DFT results

r2SCAN+rVV10 gives Au3BiO2Br2 [C2/m, No. 12] a calculated density of 9.59 g cm⁻³, a decomposition energy (negative if stable) of 208 meV/atom and a cohesive energy of 3.17 eV/atom.
HSE06 predicts that bismuth oxyselenide [P-3, No. 147] has a theoretical smallest direct gap of 2.39 eV.
r2SCAN+rVV10 gives Ba2AsP5 [P1, No. 1] a calculated density of 4.17 g cm⁻³, a decomposition energy (negative if stable) of 9 meV/atom and a cohesive energy of 3.99 eV/atom.
r2SCAN+U gives MnGdO4 [I41/amd, No. 141] a total magnetic moment per atom of 0.00 μ_B/atom.
HSEsol gives Rb2AcBr5 [Pnma] a theoretical smallest direct gap of 5.56 eV, a theoretical SOC-corrected band gap of 5.38 eV, a calculated density of 4.65 g cm⁻³ and a decomposition energy (negative if stable) of -23 meV/atom.
r2SCAN+U gives FeLi4O5 [P-1, No. 2] a calculated density of 3.27 g cm⁻³ and a decomposition energy (negative if stable) of 69 meV/atom.
r2SCAN gives InRbH4 [I41/a, No. 88] a V/N of 18.6 Å^3/atom.
r2SCAN+U gives CoNiLu2O6 [P21/c, No. 14] a largest atom-resolved magnetic moment of 1.57 Bohr magnetons, a μ_0M_s of 0.34 T and a FM stabilisation energy against the most favourable competing order of 28 meV per magnetic atom.
r2SCAN+rVV10 predicts that vanadium antimonate [P1, No. 1] has a heat of formation of -2.08 eV/atom.
HSE06 predicts that ZrCaN2 [R-3m, No. 166] has a theoretical band-gap energy of 1.40 eV.
PBE gives AuNiGd2 [Fm-3m, No. 225] a calculated density of 10.62 g cm⁻³, a decomposition energy (negative if stable) of 90 meV/atom, a cohesive energy of 4.34 eV/atom and a N(EF) of 0.91 per eV per atom.
HSE06 predicts that K2Ag2SiS4 [Fddd] has a theoretical band-gap energy of 3.39 eV.
r2SCAN gives MgY2N [P63/mmc, No. 194] a total magnetic moment per atom of 0.26 μ_B/atom.
PBE predicts that θ-alumina has a theoretical smallest direct gap of 4.73 eV. Experiment gives Al2O3 (α, R-3c) a band gap of 8.8 eV (direct).
r2SCAN+rVV10 predicts that sylvite (potassium chloride) has a calculated density of 2.04 g cm⁻³ and a cohesive energy of 3.41 eV/atom. In the lab, KCl (Fm-3m) shows a density of 1.98 g/cm³ (specific gravity) and a cohesive energy of 155 kcal/mol, or 3.36 eV per atom.
PBEsol+DMFT at 600 K with a fixed double counting, paramagnetic predicts that Fe4H [I-42m] (double counting: fixed, kelvin: 600) has a paramagnetic DMFT band gap of 0.0 eV, a largest persistent on-site moment along one axis in the paramagnetic DMFT solution of 1.8 Bohr magnetons and a largest single-axis instantaneous local moment from dynamical mean-field theory of 2.37 Bohr magnetons.
r2SCAN gives Sn2YTlS4 [R3m, No. 160] a V/N of 26.1 Å^3/atom.
HSE06 predicts that PaOF3 [Immm, No. 71] has a theoretical smallest direct gap of 4.58 eV.
r2SCAN+rVV10 predicts that Cu4Rb4Br11 [P4/mmm, No. 123] has a V/N of 28.0 Å^3/atom.
r2SCAN predicts that rhenium monocarbide [Fm-3m, No. 225] (spin-paired calculation) has a heat of formation of 0.94 eV/atom.
r2SCAN predicts that VMoC2 [P63/mmc] has a V/N of 9.6 Å^3/atom.
r2SCAN gives Fe2MnB3 [C2, No. 5] a calculated density of 6.71 g cm⁻³, a decomposition energy (negative if stable) of 1 meV/atom, a cohesive energy of 5.53 eV/atom and a N(EF) of 0.40 per eV per atom.
r2SCAN gives cesium hexafluoroosmate(IV) [P-3m1, No. 164] a V/N of 18.8 Å^3/atom.
r2SCAN gives RuK3O4 [I-42m, No. 121] a heat of formation of -1.42 eV/atom.